When monoclinic Cr2Mn4Ga3N3 (C2/c, No. 15) is calculated with r²SCAN, the net magnetic moment is 0.00 μB/atom.
When orthorhombic La5In2Ge (Pbam, No. 55) is calculated with r²SCAN, the net magnetic moment is 0.00 μB/atom.